Si dangling bond back-bonded to two Si and one O near the interface of the HfO2/SiO2/Si(001) stack, 0.6 Å into the Si from interface 1, the upper (001) face of Si against SiO2, total charge 0, reaction: Si• + HCl → Si-Cl + H by LC-ωPBE (remark: one path at one site in one model; not checked against measurements) → energy of the separated products relative to the separated reactants 0.58 eV